At the optB86b-vdW on r2SCAN geometries level, the point defect Li_Si in Mo3Si in Pm-3n, cubic (chemical potentials bounded by the elemental phases or spontaneous vacancy formation, competing compounds not considered) (remark: not checked against measurements) shows a solution energy of Li under Mo-rich conditions, relative to bulk Li of 0.75 eV and a solution energy of Li under Si-rich conditions, relative to bulk Li of 1.97 eV. At the HISS level, H interstitial (H_i) near the interface, o-Hf0.5Zr0.5O2(100) on a-Al2O3 (o-Hf0.5Zr0.5O2, d = 6.5 Å from interface 1, coordinated by 1 O for q = +1 and by 1 Hf + 1 Zr for q = -1) (remark: one site in one model; shallow levels aren't counted; its depth differs with its charge) shows a stable charge state with the Fermi level at the VBM of orthorhombic Hf0.5Zr0.5O2 of 1 e and a q_stable at E_F = E_CBM of orthorhombic Hf0.5Zr0.5O2 of -1 e. According to r²SCAN, Bi at the coincidence interface of Mo(110) with Ru(0001) (substituting on the most open Mo site, one solute atom per 1.05 nm², matched at 15:16 surface cells, rotated by 24.7°, Ru strained by 3% and 0.9%) (remark: not checked against measurements; an idealized interface, with no sites tried inside the Ru) has an E_seg relative to a substitutional site in bulk Mo (negative if bound) of -0.76 eV. At the r²SCAN level, a Zn atom (bonded to 5 O; to 4 O without the defect; 2.87 Å from the defect) at an O vacancy with one H 3.8 Å away (charge -1; as H on metal; the missing O was bonded to 1 Ga and 2 Zn; the metals nearest to the vacant site are In at 1.6 Å, In at 1.8 Å, Zn at 1.9 Å, Zn at 3.5 Å and In at 3.6 Å) in amorphous In-Ga-Zn oxide (In:Ga:Zn = 5:1:3) (remark: such values missed their lab check; a learned potential made the glass; it may ionize in a larger cell; metals trap two of the electrons, and in HSE06 such forms are almost never as stable as charge +1) shows a ⁶⁷Zn NMR quadrupolar coupling parameter C_Q of 17.3 MHz and an asymmetry parameter η of the electric field gradient tensor of 0.55.